Simulation summary

| Crystal | System | Method | Remark | Adsorbate-induced vacuum level shift relative to the adsorbate-free surface [eV] |
|---|---|---|---|---|
| AlN (0001) face with adsorbed fluorine (F/top-layer Al atomic ratio = 0.75) | intact adsorbed AlMe3, adsorbed at an areal density of 1.00/nm² | r2SCAN on r2SCAN+rVV10 geometries | the slab has an unscreened polarization field; a bond of the surface opens | 0.28 |